DFT results

formula, space group, theory, "near-Fermi-level density of states (DOS, window half-width ≈ 0.2 eV) [states/eV per atom]"
cubic La3RuPb, Pm-3m, HSE06, 0.394
orthorhombic IrMoO5, Amm2, revTPSS, 0.254